amorphous InGaZnO4 with a low mass density of 5.24 g cm⁻³, O atom (of a hydroxyl; neighbours Ga at 1.89 Å (which has 4 O), In at 2.31 Å (4 O); H at 0.975 Å; 0.97 Å from the defect) at interstitial H (charge -1; as a hydroxyl; nearest metals Ga at 2.5 Å, In at 2.8 Å, Zn at 3.1 Å, Ga at 3.2 Å and Zn at 5.4 Å) / LAK ΔSCF on r2SCAN geometries (remark: a learned potential made the glass; it may ionize in a larger cell; metals trap two of the electrons, and in HSE06 such forms are almost never as stable as charge +1; includes a lasting rearrangement of the glass; without the cell's charged background, about 0.2 eV higher per unit of positive charge) / ΔBE(O 1s) relative to the O mean in the defect-free film 1.83 eV